Computed values

1. orthorhombic Ga3LaO7Sr [Cmm2]: r2SCAN shifted to the HSE06 gap long-wavelength refractive index 1.80, ion-clamped dielectric constant 3.25, index of refraction at 589 nm 1.83, long-wavelength birefringence 0.042, Δn at 589 nm 0.044, Abbe number Vd 43; vs measured: Ga3LaO7Sr (melilite, P-421m): refractive index 1.82 (single crystal, at 633 nm, Pr-doped)
2. monoclinic Ba4GeSb [C2/c]: r2SCAN meta-GGA density of states at the Fermi energy including spin-orbit interaction 0.48 per eV per atom